First-principles data

## bare Si(100), with buckled dimers (p(2×2)), surface Si atom (bonded to 3 Si, and to Hf of the adsorbate; 0.1 Å below the adsorbate-free surface's top heavy atom; one of 2 alike) beside intact adsorbed HfCl4, coverage 0.85 per nm²
r2SCAN on r2SCAN+rVV10 geometries results
remark: at best metastable, as a reacted form is lower
Si Bader charge (ground state): 0.00 e
Bader charge of Si with the core hole (hole charge included): -1.20 e

## tetragonal (P42/nmc) HfO2 with Al on 6.25% of the cation sites and F on 3.12% of the anion sites, stress-free, one quasi-random Hf30Al2O62F2 cell
r2SCAN+rVV10 results
volumetric mass density: 10.158 g/cm^3

## Cl2 adsorbed on bare Ta(110), coverage 0.81 per nm², reacted: split into 2 × Cl (on Ta), 1 Cl-Cl bond opened
vdW-DF2 results
shortest Cl_ads–Ta_surf bond distance: 2.67 Å

## non-crystalline InGaZnO$_4$ formed by cooling at 3 kelvin per picosecond, O atom (neighbours Zn at 1.97 Å (which has 4 O), In at 2.08 Å (5 O), In at 2.17 Å (6 O)), defect-free, melt-quenched sample 1, broadened by 1 eV, energy scale aligned to the experimental peak of ZnO
LAK with a full core hole on r2SCAN geometries results
remark: such values missed their lab check; a learned potential made the glass
oxygen K-edge XAS onset (0.25 Mb cross-section threshold): 530.92 eV
O K-edge XAS intensity-weighted average energy (IWAE, 528–548 eV): 538.30 eV
position of the 1st of 3 absorption peaks at the O K edge: 533.9 eV
energy of the 2nd of 3 maxima in the oxygen K-edge X-ray absorption spectrum: 538.9 eV
energy of the 3rd of 3 peaks in the O K-edge XAS spectrum: 546.7 eV